DFT results

r2SCAN gives an In atom (bonded to 5 O at 2.04 to 2.28 Å) in a-InGaZnO4 (low density, 4.75 g/cc) (defect-free, quenched sample 2) (remark: such values missed their lab check, which had only other elements; a learned potential made the glass) a ¹¹⁵In nuclear quadrupole coupling constant (C_Q) of -317 MHz and an asymmetry parameter η of the electric field gradient tensor of 0.76.